Simulation summary

HSE06 ΔSCF on r2SCAN geometries run on Ga2O3 in the amorphous state, O atom (neighbours Ga at 1.86 Å (which has 5 O), Ga at 1.86 Å (4 O), Ga at 1.89 Å (5 O)), defect-free, quenched sample 8 (remark: not checked against measurements; a learned potential made the glass) finished: core-level O 1s binding-energy shift (relative to its element's mean in the defect-free film) = -0.18 eV
r2SCAN run on monoclinic HfO2, pair made of a W atom occupying a Hf lattice site and an O monovacancy, on the O site with 4 Hf neighbours at a mean 2.20 Å, net spin 2 μB at charge +2 and 1 μB at charge +1, in a metastable form at charge +2 (remark: the host also self-traps holes; such values missed their lab check) finished: emission width at 0 K (hole capture at charge +1) = 0.46 eV
r2SCAN+rVV10 run on shorted capacitor of monoclinic (P21/c) Hf0.5Zr0.5O2 (001) between Ni(001) electrodes, 8 cation planes thick, ordered alloy, clamped to the polar phase's lattice, twofold axis a along the polar phase's long axis, fcc Ni strained to fit the film, abrupt single-domain model, at the narrower of its two interfaces (remark: not checked against measurements) finished: distance from the film's outermost cations to the electrode's first plane = 2.58 Å, buckling of the electrode's first plane = 0.38 Å, Bader charge of the nearer half of the electrode = 0.60 e/nm², mean magnetic moment in the electrode's first plane = 0.70 μB, mean Bader charge of the film's outermost O = -1.25 e, greatest height of the film's O beyond its outermost cations = 1.12 Å
r2SCAN run on GaAs, F atom occupying an As lattice site, net spin 0 μB at charge +2 and 1 μB at charge +1 (remark: one charge is never the lowest (negative U); such energies were too low in their lab check) finished: vertical emission energy if radiative (electron capture at charge +2) = 0.13 eV, vertical photoionization energy (electron release from charge +1) = 0.95 eV, vertical photoionization energy (hole release from charge +2) = 0.83 eV